Simulation summary

C₁₀H₄F₄O₂ (space group P-1, #2) by r2SCAN+rVV10 → electrons per atom (filled shells, F 2p) 5.2, band centre from the valence band top (filled shells, F 2p) -5.84 eV
SrLaMnRuO₆ (space group Pc, #7) by r2SCAN+U → electrons per atom (filled shells, Ru 4d) 5.6, band centre from the valence band top (filled shells, Ru 4d) -4.82 eV, electrons per atom (filled shells, O 2p) 5.0, band centre from the valence band top (filled shells, O 2p) -3.80 eV